Task: estimate the DFT (PBEsol) result for CrCoBr4 in Cmmm (at 4 GPa).
Answer: longest distance from Co to its first shell of neighbours 2.481 Å and change in volume -6.819 %

Q: What does DFT (PBEsol) give for In₄PAs₂Sb in Cm, No. 8 (-0.75% biaxial strain in the (001) plane)?
A: The longest distance from Sb to its first shell of neighbours is 2.785 Å and the strain normal to the (001) plane is 0.705 %.